rhombohedral CrTiO3 [R32, no. 155], under biaxial strain of +1% in the (0001) plane / DFT (PBE) / ε⊥ (normal to the (0001) plane): -0.965 %
TlSbPBr [R3m], +0.8% biaxial strain in the (0001) plane / DFT (PBEsol) / ε⊥ (normal to the (0001) plane): -1.079 %
trigonal NiZn2O3 [P-3m1, no. 164], under biaxial strain of -3% in the (0001) plane / DFT (PBE) / ε⊥ (normal to the (0001) plane): 2.836 %
rhombohedral NiCo3Si8 [R-3m, no. 166], under biaxial strain of -3% in the (0001) plane / DFT (PBEsol) / ε⊥ (normal to the (0001) plane): 2.544 %